Simulation summary

ZnO, palladium at the zinc position (Pd_Zn) by DFT-r2SCAN => Q_Bader(Pd), q = +1 1.12 e, Q_Bader(Pd), q = 0 0.88 e, Q_Bader(Pd), q = -1 0.47 e
ZrO2 (Pca21), Pd on Zr's site by DFT-r2SCAN (remark: this charge state isn't settled) => Q_Bader(Pd), q = +2 1.47 e, Q_Bader(Pd), q = -2 0.94 e
free-standing 2H-MoSe2 monolayer with Pd at the Mo site by DFT-HSE06 (remark: such sites, shapes and spins missed their lab check) => Bader net charge on palladium in charge state -1 0.10 e, separation between the Pd atom and its closest neighbour, Se, for q = -2 2.42 Å, Bader net charge on palladium in charge state -2 0.10 e
α-Ga2O3 (R-3c), Pd on Ga's site by DFT-r2SCAN => Q_Bader(Pd), q = +1 1.51 e, Q_Bader(Pd), q = 0 1.28 e, Q_Bader(Pd), q = -1 1.03 e
B-Ta2O5 (C2/c), interstitial Pd by DFT-r2SCAN => Q_Bader(Pd), q = +4 1.50 e, Q_Bader(Pd), q = +3 1.26 e, Q_Bader(Pd), q = +1 0.67 e, Q_Bader(Pd), q = 0 0.27 e
2H-WS2, palladium at the tungsten position (Pd_W) by r2SCAN+rVV10 => Q_Bader(Pd), q = +1 0.34 e, Q_Bader(Pd), q = -1 0.34 e, Q_Bader(Pd), q = -2 0.33 e
bixbyite In2O3 (Ia-3), palladium in an interstitial position (Pd_i) by DFT-r2SCAN => Q_Bader(Pd), q = +4 1.27 e, Q_Bader(Pd), q = +3 1.02 e, Q_Bader(Pd), q = +2 0.81 e, Q_Bader(Pd), q = +1 0.46 e, Q_Bader(Pd), q = 0 0.14 e